Simulation summary

Ba3Lu2O5Cl2 (I4/mmm, tetragonal)
functional: hybrid DFT (HSE06)
calculated Eg (direct): 5.14 eV
calculated band gap with SOC: 5.06 eV